First-principles data

We ran ωB97M-V/SMD//B3LYP-D4 on Si–Si bond scission by aqueous OH⁻ in SiH2(OH)-Si(SiH3)(GeH3)2 (SiGe cluster model) (3 further explicit waters, etchant at 1 mol/L, direct path with no adduct) (remark: this method missed its lab check; the change with temperature is unreliable) and found that its activation free energy at 80 °C (largest rise from the reactants or any earlier minimum) is 72.3 kJ/mol and its log10 of the Eyring rate constant per bond (s⁻¹) at 80 °C and 1 M etchant is 2.2.
We ran rev-vdW-DF2 on Mo/N-terminated β-Mo2N(001) with adsorbed Mo(NH2)F4 (remark: this method missed its lab check) and found that its reaction energy to form it from solid molybdenum and gaseous HF, NH3 and H2 is -6.18 eV.
When an isolated S⁰–Ru⁰ atom pair (lowest electronic state found, spin-unrestricted) is calculated with scalar-relativistic r2SCAN, the twice the total spin projection (2S_z) at 0.25 Å is 2, the twice the total spin projection (2S_z) at 0.35 Å is 2, the twice the total spin projection (2S_z) at 0.4 Å is 2, the twice the total spin projection (2S_z) at 0.45 Å is 2, the twice the total spin projection (2S_z) at 0.5 Å is 2 and the twice the total spin projection (2S_z) at 0.6 Å is 0.00.
We ran rev-vdW-DF2//r2SCAN+rVV10 on the reaction HfCl4* → Hf vacancy + HfCl4(g) at a top Hf atom (originally bonded to 6 F) on HfF4(100) surface (1.52 nm² cell) (remark: not checked against measurements; a state may be metastable) and found that its desorption energy of the volatile etch product is 1.51 eV.
When (dimethylamino)trimethylsilane adsorbed on NH2- and H-passivated Si(100)-(2×1) with one of each on every dimer and the NH2 groups lined up on a single side of the row (1.18 nm² cell) is calculated with transition-state theory on optB88-vdW//r2SCAN+rVV10 (remark: not checked against measurements), the log10 of the molecular desorption rate constant in s⁻¹ at 150 °C is 10.3, the log10 of the molecular desorption rate constant in s⁻¹ at 250 °C is 11.7, the log10 of the molecular desorption rate constant in s⁻¹ at 350 °C is 12.6 and the log10 of the molecular desorption rate constant in s⁻¹ at 450 °C is 13.2.
We ran PBEsol at r2SCAN's lattice on a P atom occupying a Si lattice site in 4H-CSi [P63mc] (4H polytype, charge +1, C3v symmetry) and found that its average distance between the defect P atom and 4 neighboring C atoms is 1.819 Å.
We ran r2SCAN+rVV10//rev-vdW-DF2 on the decomposition of SiClOH* into SiOH* and Cl* over the Mo/Si-terminated (110) facet of MoSi2 in its tetragonal phase (remark: not checked against measurements) and found that its reaction energy E_rxn, non-interacting separate adsorbates is -0.28 eV.
We ran TASK on an O vacancy with 2 N in place of 2 O beside it near the interface of amorphous Al2O3 on amorphous InGaZnO4 (1.2 Å into the amorphous Al2O3 from interface 1) (remark: one site in one model; a metastable level in HSE06; the glass itself may hold the carrier; includes a wider rearrangement of the stack; the same calculation in HSE06 missed its lab check) and found that its trap energy E_T − E_V for the +1/0 transition, with respect to the a-InGaZnO4 valence band is 0.41 eV.
We ran rev-vdW-DF2 on the dissociation of adsorbed AlH(CH3)Cl into adsorbed AlH(CH3) and Cl on the Al/Ir-terminated IrAl(110) surface (remark: this method missed its lab check; a bond is so stretched that an adsorbate may be little more than its pieces) and found that its activation barrier relative to the adsorbed reactant is 0.25 eV.
When 7.6×10²⁰ cm⁻³ Bi-doped SiC (polytype 3C, F-43m, Si-site dopant fraction 1.56%) (periodic array of neutral dopants, at the undoped r2SCAN lattice, no spin-orbit coupling) is calculated with r²SCAN (remark: not checked against measurements), the Fermi level position above the CBM (pristine host, same electron density, compensating jellium) is 0.422 eV.
We ran harmonic transition-state theory on RPBE//rev-vdW-DF2 on the reaction Ir(hfac)(CO)2* + O* → Ir(CO)2* + CF3C(O)2CHC(CF3)O* on Ir(111) (hfac: hexafluoroacetylacetonate) (remark: only an estimate, as no saddle converged) and found that its 200 °C forward rate constant per site at unit coverages, log10(k/s⁻¹) is -5.0, its 300 °C forward rate constant per site at unit coverages, log10(k/s⁻¹) is -1.5, its 400 °C forward rate constant per site at unit coverages, log10(k/s⁻¹) is 0.9 and its 300 °C reverse rate constant per site at unit coverages, log10(k/s⁻¹) is -4.9.
We ran HSE06//r2SCAN+rVV10 on the reaction O(surface) + 2 HF(g) → 2 F(surface) + H2O(g) on initially bare monoclinic HfO2(-111), after replacing 0.8 O per nm² by 2 F each (1.31 nm² cell) (remark: not checked against measurements) and found that its average reaction energy from zero to this coverage is -2.33 eV.
When electron-impact cracking of WH2F4 gas to WH2F3⁺ + F + 2e⁻ is calculated with PBE0-D3(BJ)//ωB97X-D3(BJ) (remark: not checked against measurements), the thermodynamic threshold (T = 0 K) is 13.35 eV.
We ran HSE06 ΔSCF on r2SCAN+rVV10 geometries on a C atom (bonded to 3 H and Si; one of 3 alike) of gaseous vinyltrimethylsilane (SiMe3(vinyl)) (isolated molecule) and found that its binding energy E_b of the carbon 1s level with respect to the vacuum level on a scale anchored to one measured peak is 289.75 eV and its shift in C 1s core ionisation energy relative to carbon attached to 4 H in CH4 gas is -1.09 eV.
When an N atom (bonded to 2 C, and to Mo of the surface) of intact adsorbed 1,2,4-triazole on clean Mo(110) surface (coverage 0.89 per nm²) is calculated with r2SCAN on r2SCAN+rVV10 geometries, the ground-state partial charge on N from Bader analysis is -1.21 e, the Bader charge on N in the core-hole state, including the charge of the hole is -1.19 e and the screening electrons gained by the adsorbate with the core hole (Bader count, which overstates charge transfer) is 0.82.
We ran scalar-relativistic r2SCAN on an isolated pair of neutral Br and Rh atoms (lowest electronic state found, spin-unrestricted) and found that its total spin squared ⟨S²⟩ at an interatomic distance of 0.9 Å is 0.00, its total spin squared ⟨S²⟩ at an interatomic distance of 1 Å is 0.00, its total spin squared ⟨S²⟩ at an interatomic distance of 1.1 Å is 2.01, its total spin squared ⟨S²⟩ at an interatomic distance of 1.2 Å is 2.01, its total spin squared ⟨S²⟩ at an interatomic distance of 1.3 Å is 2.01 and its total spin squared ⟨S²⟩ at an interatomic distance of 1.4 Å is 2.01.
We ran PBEsol on rescaled r2SCAN geometries on an isolated [111] wire in vacuum, 2.1 nm in diameter, of cubic Al [Fm-3m] (151 atoms per repeat) (remark: not checked against measurements) and found that its E − E_bulk per atom at 0 K is 0.226 eV per atom and its excess energy per unit nominal surface area at 0 K is 1.18 J/m².
We ran r²SCAN on wurtzite GaN alloyed with Sr and Si at 8.33% and 8.33% of the cation sites, respectively (stress-free, one quasi-random Ga40Sr4Si4N48 cell, single domain) (remark: not checked against measurements) and found that its stiffness matrix element C11 is 301 GPa, its stiffness matrix element C12 is 119 GPa, its stiffness matrix element C13 is 100 GPa, its stiffness matrix element C33 is 318 GPa and its stiffness matrix element C44 is 81 GPa.
When ruthenium impurity atoms dissolved in cubic NZr [Fm-3m] (rich limits set by the pure elements or spontaneous vacancies, ignoring other compounds) is calculated with optB86b-vdW on r2SCAN geometries (remark: the same calculation in r2SCAN missed its lab check; this route is in doubt), the equilibrium activation energy for diffusion by the Zr vacancy mechanism, relative to its most stable site (Zr-rich limit) is 6.38 eV and the equilibrium activation energy for diffusion by the Zr vacancy mechanism, relative to its most stable site (N-rich limit) is 2.54 eV.
We ran r2SCAN+rVV10 on H on S's site in free-standing monolayer 1T-HfS2 (remark: depends on the cell's size; not checked against measurements) and found that its formation energy in the neutral charge state with gas-phase H2 and α-S as references is 2.77 eV.
We ran rev-vdW-DF2 on 1-dimethylamino-2-methyl-2-propanol adsorbed on bare Cu(111) (coverage 1.14 per nm², intact) (remark: the same calculation in r2SCAN+rVV10 missed its lab check) and found that its energy of adsorption, negative when adsorption is favorable is -0.75 eV.
When interstitial O atom in the vicinity of the a-Al2O3/a-InGa3Zn2O8 interface (0.9 Å into the amorphous InGa3Zn2O8 from interface 2, bonded to 1 Al + 1 Ga + 1 O at charge +2, bonded to 1 Ga + 1 In + 1 Zn at charge -2) is calculated with HSE (remark: one site in one model; a metastable level; the glass itself may hold the carrier; includes a wider rearrangement of the stack; the defect moves or rebonds away from this site; not converged with the cell's size; its depth differs with its charge; this method missed its lab check), the trap energy E_T − E_V for the 0/-1 transition, with respect to the a-InGa3Zn2O8 valence band is 2.04 eV, the separation between the amorphous InGa3Zn2O8 conduction-band edge and the 0/-1 trap level, E_C − E_t is 0.82 eV, the trap energy E_T − E_V for the 0/-1 transition, with respect to the a-Al2O3 valence band is 1.66 eV and the separation between the amorphous Al2O3 conduction-band edge and the 0/-1 trap level, E_C − E_t is 3.78 eV.
We ran r2SCAN + Boltzmann transport with a constant mean free path on Pt5AlP [P4/mmm] (r2SCAN structure) (remark: this method missed its lab check) and found that its 1/(e·abs(mean R_H)) at 295 K is 0.974 ×10²² cm⁻³ and its carrier Hall mobility normalised to a mean free path of 1 nm at 295 K is 1.62 cm2/V·s.
We ran ωB97M-V//ωB97X-D3(BJ) on gaseous Rh(NH2)2 (name: diamidorhodium) (remark: a ground state's spin is unsure; spin-contaminated) and found that its energy of the relaxed cation relative to the cation at the neutral geometry is -0.21 eV.
We ran r2SCAN+rVV10 on BuNH2 adsorbed on dried amorphous SiO2, with strained, exposed Si and 1.4 free OH per nm² (coverage 0.69 per nm², intact) (remark: one small patch, and a learned potential made the glass; the surface is metastable, as it has a lower form) and found that its surface distortion energy is 1.02 eV, its adsorbate contribution to the deformation energy is 0.09 eV, its interaction energy between the distorted adsorbate and distorted surface is -3.23 eV and its change in nonlocal dispersion energy on adsorption is -0.38 eV.
We ran r2SCAN+rVV10 on an N atom (bonded to 2 N, and to Al of the surface) of intact adsorbed benzotriazole on bare α-Al2O3(0001) (coverage 0.73 per nm²) and found that its shortest N–N bond length is 1.30 Å, its maximum bond distance r_max(N–N) is 1.35 Å, its N–Al bond length to the surface is 1.97 Å and its height relative to the topmost heavy atom of the surface before adsorption is 2.2 Å.
When an In atom (bonded to 6 O; 3.84 Å from the defect) at an O vacancy (charge 0; the missing O was bonded to 3 In; nearest metals In at 1.8 Å, In at 1.9 Å, In at 2.5 Å, In at 3.2 Å and Zn at 3.5 Å) in amorphous phase of In-Ga-Zn-O with 2:1:2 cation stoichiometry is calculated with r²SCAN (remark: not checked against measurements; a learned potential made the glass; with the core hole its sign may differ), the In 1s BE shift (initial state only) vs. mean In BE of the defect-free film is -0.03 eV and the initial-state In 1s core-level binding energy shift relative to the same atom in the defect-free structure is 0.15 eV.
When the reaction Ni(CH2CHCH2)(Cp)* → Ni(cyclo[CCHCHCHCH])(CH2CHCH2)* + H* on Al/Ni-terminated NiAl(110) precovered with 12.8 Al per nm² (0.94 nm² cell) is calculated with RPBE//rev-vdW-DF2 (remark: this method puts whole depositions too far uphill; the surface itself rearranges; an adsorbed state may be short-lived), the reaction energy E_rxn, non-interacting separate adsorbates is -0.62 eV.
We ran CCSD(T)//ωB97X-D3(BJ) on gaseous c-C4F6 (name: hexafluorocyclobutene) (remark: not checked against measurements) and found that its vertical detachment energy (VDE) of the anion is 2.03 eV.
We ran r2SCAN + Boltzmann transport with a constant mean free path on YPdGa [Pnma] (r2SCAN structure, axes b < a < c) (remark: this method missed its lab check; the bands' parts of the mean Hall coefficient nearly cancel, so unequal scattering could change even its sign) and found that its 1/(e·abs(mean R_H)) at 295 K is 5.75 ×10²² cm⁻³ and its carrier Hall mobility normalised to a mean free path of 1 nm at 295 K is 0.687 cm2/V·s.
When the removal of one chlorine atom from an isolated AuCl(NH3) molecule to leave Au(NH3) is calculated with ωB97M-V//ωB97X-D3(BJ) (remark: not checked against measurements), the D_0 is 4.41 eV.
When the P21/c monoclinic phase of Hf0.5Zr0.5O2 with Gd dopants at 6.25% of cation sites and charge-neutralizing O vacancies at 1.56% of sites (clamped to the polar phase's (001) plane at +1% biaxial strain, in its own lowest orientation, one quasi-random Hf15Zr15Gd2O63 cell) is calculated with HSE06 on r2SCAN+rVV10 geometries (remark: not checked against measurements; 4f levels left out), the HOMO energy relative to the polar Pca2_1 film, anion-aligned is -0.04 eV and the conduction band edge relative to that of the polar Pca21 film, with levels aligned at the anions is 0.46 eV.